Computed values

(NS2F4)(AsF6) (space group P21) was studied in r2SCAN+D4, where its energy of formation equals -1.74 eV/atom.
Within r²SCAN, Ge1 H1 La1 Ni1 (space group Cc) is found to have a net moment of 0.00 μB/atom.
Within r²SCAN, InAlSiS4 (space group P-42c) is found to have a density of 2.80 g/cm³ and a cohesive energy of 4.12 eV/atom.
radium fluoride (space group P4/nmm) was studied in r2SCAN0, where its energy of formation equals -4.09 eV/atom.